ZnNiVO4 (C2221); r2SCAN+U; energy of formation -1.93 eV/atom
VMoSb<sub>4</sub> (Cm); r2SCAN; energy of formation -0.06 eV/atom
GeSeBr<sub>2</sub> (Pnna); r2SCAN+rVV10; energy of formation -0.52 eV/atom
SrZn<sub>2</sub>In<sub>2</sub> (I4/mmm); r2SCAN; energy of formation -0.34 eV/atom
Li<sub>2</sub>Mg<sub>3</sub>Cl<sub>8</sub> (C2/m); r2SCAN; energy of formation -2.12 eV/atom
Zr<sub>3</sub>NiAl<sub>2</sub>N (Fd-3m); r2SCAN; energy of formation -1.06 eV/atom
Cs<sub>2</sub>HfTe<sub>3</sub>O<sub>12</sub> (R-3m); r2SCAN; energy of formation -1.80 eV/atom
PuSbO<sub>5</sub> (C2/c); r2SCAN; energy of formation -2.26 eV/atom
SrCu<sub>7</sub>Zn<sub>5</sub> (Imm2); r2SCAN; energy of formation -0.07 eV/atom
Rh<sub>3</sub>Zn<sub>3</sub>Ga (Cmmm); r2SCAN; energy of formation -0.51 eV/atom
MgIn6Bi2 (C2/c); r2SCAN+rVV10; energy of formation 0.00 eV/atom
Ba<sub>2</sub>ErBiO<sub>6</sub> (C2/m); r2SCAN; energy of formation -2.70 eV/atom